{"formula": "SiGe:Mn (F-43m, N_Mn = 7.3×10²⁰ cm⁻³, 3.12% of Ge sites)", "case": "long-range-ordered alloy, regularly spaced neutral dopants, constrained to the pristine r2SCAN cell, no SO coupling", "xc": "HSE06 on r²SCAN geometries", "remark": "not checked against measurements", "band velocity relative to the undoped band's (corrected for the array's band folding, conduction band, at the level that one electron per dopant would reach)": 0.98, "spectral weight kept by the unfolded band (conduction band, at the level that one electron per dopant would reach) [%]": 89, "share of the band on Mn (conduction band, at the level that one electron per dopant would reach) [%]": 7.4, "share of the band on the replaced atom before doping (conduction band, at the level that one electron per dopant would reach) [%]": 1.7}
{"formula": "2H-WSe2 (space group P63/mmc) doped with 2.0×10²¹ cm⁻³ sulfur occupying 6.25% of the selenium sites", "case": "layered bulk crystal, periodic neutral dopants, pristine r2SCAN+rVV10 cell, no SOC", "xc": "LAK on r²SCAN+rVV10 geometries", "remark": "not checked against measurements", "band velocity relative to the undoped band's (corrected for the array's band folding, conduction band, at the level that one electron per dopant would reach)": 0.97, "spectral weight kept by the unfolded band (conduction band, at the level that one electron per dopant would reach) [%]": 96, "share of the band on S (conduction band, at the level that one electron per dopant would reach) [%]": 1.8, "share of the band on the replaced atom before doping (conduction band, at the level that one electron per dopant would reach) [%]": 2.3}
{"formula": "Ge (Fd-3m) with Be on 0.781% of the Ge sites (3.4×10²⁰ cm⁻³)", "case": "periodic array of neutral dopants, at the undoped r2SCAN lattice, no spin-orbit coupling, conduction band edge taken at L", "xc": "TASK on r²SCAN geometries", "remark": "not checked against measurements", "band velocity relative to the undoped band's (corrected for the array's band folding, at the Fermi surface)": 0.99, "spectral weight kept by the unfolded band (at the Fermi surface) [%]": 88, "share of the band on Be (at the Fermi surface) [%]": 1.7, "share of the band on the replaced atom before doping (at the Fermi surface) [%]": 0.8}
{"formula": "Zn2SnO4 (P4122) doped with Ce on 6.25% of the Sn sites (7.7×10²⁰ cm⁻³)", "case": "periodic dopants in the neutral charge state, lattice vectors of the r2SCAN-relaxed undoped host, spin-orbit effects omitted", "xc": "TASK on r²SCAN geometries", "remark": "not checked against measurements", "band velocity relative to the undoped band's (corrected for the array's band folding, conduction band, at the level that one electron per dopant would reach)": 0.99, "spectral weight kept by the unfolded band (conduction band, at the level that one electron per dopant would reach) [%]": 91, "share of the band on Ce (conduction band, at the level that one electron per dopant would reach) [%]": 2.2, "share of the band on the replaced atom before doping (conduction band, at the level that one electron per dopant would reach) [%]": 1.5}
{"formula": "InGaZnO4 (R3m) containing 1.4×10²¹ cm⁻³ of Re_Zn defects (11.1% of Zn sites)", "case": "crystal with distinct Ga and Zn layers, neutral supercell doping, frozen undoped r2SCAN lattice, site point group 1, scalar-relativistic (no SOC)", "xc": "HSE06 on r²SCAN geometries", "remark": "not checked against measurements; another form is close in energy, and other methods may prefer it", "band velocity relative to the undoped band's (corrected for the array's band folding, at the Fermi surface)": 0.98, "spectral weight kept by the unfolded band (at the Fermi surface) [%]": 94, "share of the band on Re (at the Fermi surface) [%]": 3.3, "share of the band on the replaced atom before doping (at the Fermi surface) [%]": 0.9}
{"formula": "V-substituted 2H-MoS2 (P63/mmc, 3.12% of Mo replaced, N_V = 5.8×10²⁰ cm⁻³)", "case": "layered bulk crystal, periodic neutral dopants, pristine r2SCAN+rVV10 cell, no SOC", "xc": "TASK on r²SCAN+rVV10 geometries", "remark": "not checked against measurements", "band velocity relative to the undoped band's (corrected for the array's band folding, at the Fermi surface)": 0.98, "spectral weight kept by the unfolded band (at the Fermi surface) [%]": 83, "share of the band on V (at the Fermi surface) [%]": 8.8, "share of the band on the replaced atom before doping (at the Fermi surface) [%]": 2.1}
{"formula": "heavily O-doped Si3Ge (P-4m2) with 2.08% substitution on the Si sublattice (7.5×10²⁰ cm⁻³)", "case": "ordered alloy, periodic neutral dopants, site beside 2 Si and 2 Ge, undoped r2SCAN lattice, site symmetry mm2, no SOC", "xc": "LAK on r²SCAN geometries", "remark": "not checked against measurements", "band velocity relative to the undoped band's (corrected for the array's band folding, conduction band, at the level that one electron per dopant would reach)": 0.87, "spectral weight kept by the unfolded band (conduction band, at the level that one electron per dopant would reach) [%]": 80, "share of the band on O (conduction band, at the level that one electron per dopant would reach) [%]": 1.7, "share of the band on the replaced atom before doping (conduction band, at the level that one electron per dopant would reach) [%]": 1.5}
{"formula": "O_P-doped InAlP2 (P-4m2) at 1.56% site fraction, 3.4×10²⁰ O/cm³", "case": "long-range-ordered alloy, regularly spaced neutral dopants, constrained to the pristine r2SCAN cell, no SO coupling", "xc": "r2SCAN", "remark": "not checked against measurements", "band velocity relative to the undoped band's (corrected for the array's band folding, conduction band, at the level that one electron per dopant would reach)": 0.98, "spectral weight kept by the unfolded band (conduction band, at the level that one electron per dopant would reach) [%]": 93, "share of the band on O (conduction band, at the level that one electron per dopant would reach) [%]": 0.5, "share of the band on the replaced atom before doping (conduction band, at the level that one electron per dopant would reach) [%]": 0.6}
{"formula": "In-doped MgZnO2 (Pmc2₁) with 3.12% of the Mg sites replaced by In (6.6×10²⁰ cm⁻³)", "case": "long-range-ordered alloy, regularly spaced neutral dopants, constrained to the pristine r2SCAN cell, no SO coupling", "xc": "LAK on r²SCAN geometries", "remark": "not checked against measurements", "band velocity relative to the undoped band's (corrected for the array's band folding, at the Fermi surface)": 0.94, "spectral weight kept by the unfolded band (at the Fermi surface) [%]": 77, "share of the band on In (at the Fermi surface) [%]": 15, "share of the band on the replaced atom before doping (at the Fermi surface) [%]": 0.3}
{"formula": "α-Ga2O3 (R-3c) with Ti on 1.56% of the Ga sites (6.5×10²⁰ cm⁻³)", "case": "periodic array of neutral dopants, at the undoped r2SCAN lattice, site symmetry 1, no spin-orbit coupling", "xc": "LAK on r²SCAN geometries", "remark": "not checked against measurements; another form is close in energy, and other methods may prefer it", "band velocity relative to the undoped band's (corrected for the array's band folding, conduction band, at the level that one electron per dopant would reach)": 0.97, "spectral weight kept by the unfolded band (conduction band, at the level that one electron per dopant would reach) [%]": 96, "share of the band on Ti (conduction band, at the level that one electron per dopant would reach) [%]": 1.8, "share of the band on the replaced atom before doping (conduction band, at the level that one electron per dopant would reach) [%]": 0.9}
{"formula": "heavily Zn-doped InAlP2 (P-4m2) with 6.25% substitution on the Al sublattice (6.8×10²⁰ cm⁻³)", "case": "long-range-ordered alloy, regularly spaced neutral dopants, constrained to the pristine r2SCAN cell, no SO coupling", "xc": "TASK on r²SCAN geometries", "remark": "not checked against measurements", "band velocity relative to the undoped band's (corrected for the array's band folding, at the Fermi surface)": 0.96, "spectral weight kept by the unfolded band (at the Fermi surface) [%]": 87, "share of the band on Zn (at the Fermi surface) [%]": 2.9, "share of the band on the replaced atom before doping (at the Fermi surface) [%]": 0.3}
{"formula": "W-doped α-Ga2O3 (R-3c) with 3.12% of the Ga sites substituted (1.3×10²¹ cm⁻³)", "case": "neutral-dopant supercell, cell held at the pristine r2SCAN lattice, point symmetry 3 at the site, spin-orbit coupling omitted", "xc": "TASK on r²SCAN geometries", "remark": "not checked against measurements", "band velocity relative to the undoped band's (corrected for the array's band folding, conduction band, at the level that one electron per dopant would reach)": 0.99, "spectral weight kept by the unfolded band (conduction band, at the level that one electron per dopant would reach) [%]": 97, "share of the band on W (conduction band, at the level that one electron per dopant would reach) [%]": 0.7, "share of the band on the replaced atom before doping (conduction band, at the level that one electron per dopant would reach) [%]": 1.7}
{"formula": "4H-SiC (P63mc) doped with 7.6×10²⁰ cm⁻³ Zn (1.56% of the Si sublattice)", "case": "ordered array of neutral impurities on hexagonal (h) sites, 4 nearest-neighbor C, pure host's r2SCAN lattice, local symmetry 3m, spin-orbit coupling neglected", "xc": "HSE06 on r²SCAN geometries", "remark": "not checked against measurements; another form is close in energy, and other methods may prefer it", "band velocity relative to the undoped band's (corrected for the array's band folding, valence band, at the level that one hole per dopant would reach)": 0.89, "spectral weight kept by the unfolded band (valence band, at the level that one hole per dopant would reach) [%]": 69, "share of the band on Zn (valence band, at the level that one hole per dopant would reach) [%]": 3.2, "share of the band on the replaced atom before doping (valence band, at the level that one hole per dopant would reach) [%]": 0.4}
{"formula": "heavily Cd-doped GaAlAs2 (P-4m2) with 3.12% substitution on the Al sublattice (3.4×10²⁰ cm⁻³)", "case": "long-range-ordered alloy, regularly spaced neutral dopants, constrained to the pristine r2SCAN cell, no SO coupling", "xc": "r2SCAN", "remark": "not checked against measurements", "band velocity relative to the undoped band's (corrected for the array's band folding, at the Fermi surface)": 0.89, "spectral weight kept by the unfolded band (at the Fermi surface) [%]": 75, "share of the band on Cd (at the Fermi surface) [%]": 4.3, "share of the band on the replaced atom before doping (at the Fermi surface) [%]": 0.2}
{"formula": "MgZnO2 (Pmc21) with Ge replacing 12.5% of the Zn atoms, i.e. 2.6×10²¹ Ge atoms per cm³", "case": "ordered alloy host, neutral dopants in a periodic supercell, lattice fixed at undoped r2SCAN values, Cs site, without spin-orbit coupling", "xc": "TASK on r²SCAN geometries", "remark": "not checked against measurements; the host is distorted throughout the cell; another form is close in energy, and other methods may prefer it", "band velocity relative to the undoped band's (corrected for the array's band folding, conduction band, at the level that one electron per dopant would reach)": 0.81, "spectral weight kept by the unfolded band (conduction band, at the level that one electron per dopant would reach) [%]": 79, "share of the band on Ge (conduction band, at the level that one electron per dopant would reach) [%]": 6.8, "share of the band on the replaced atom before doping (conduction band, at the level that one electron per dopant would reach) [%]": 4.3}
{"formula": "BP (F-43m) with 6.25% of the P atoms replaced by Se (2.7×10²¹ cm⁻³)", "case": "periodic dopants in the neutral charge state, lattice vectors of the r2SCAN-relaxed undoped host, spin-orbit effects omitted", "xc": "LAK on r²SCAN geometries", "remark": "not checked against measurements", "band velocity relative to the undoped band's (corrected for the array's band folding, at the Fermi surface)": 0.98, "spectral weight kept by the unfolded band (at the Fermi surface) [%]": 91, "share of the band on Se (at the Fermi surface) [%]": 7.1, "share of the band on the replaced atom before doping (at the Fermi surface) [%]": 4.0}
{"formula": "ZnSe:As (F-43m, N_As = 3.4×10²⁰ cm⁻³, 1.56% of Se sites)", "case": "periodic dopants in the neutral charge state, lattice vectors of the r2SCAN-relaxed undoped host, spin-orbit effects omitted", "xc": "r2SCAN", "remark": "not checked against measurements; its carriers are neither clearly free nor bound", "band velocity relative to the undoped band's (corrected for the array's band folding, valence band, at the level that one hole per dopant would reach)": 0.77, "spectral weight kept by the unfolded band (valence band, at the level that one hole per dopant would reach) [%]": 55, "share of the band on As (valence band, at the level that one hole per dopant would reach) [%]": 15, "share of the band on the replaced atom before doping (valence band, at the level that one hole per dopant would reach) [%]": 1.2}
{"formula": "heavily Be-doped ZnO (P6₃mc) at a doping level of 5.9×10²⁰ cm⁻³ (1.39% of Zn replaced)", "case": "periodic dopants in the neutral charge state, lattice vectors of the r2SCAN-relaxed undoped host, spin-orbit effects omitted", "xc": "r2SCAN", "remark": "not checked against measurements", "band velocity relative to the undoped band's (corrected for the array's band folding, conduction band, at the level that one electron per dopant would reach)": 0.99, "spectral weight kept by the unfolded band (conduction band, at the level that one electron per dopant would reach) [%]": 99, "share of the band on Be (conduction band, at the level that one electron per dopant would reach) [%]": 0.2, "share of the band on the replaced atom before doping (conduction band, at the level that one electron per dopant would reach) [%]": 0.6}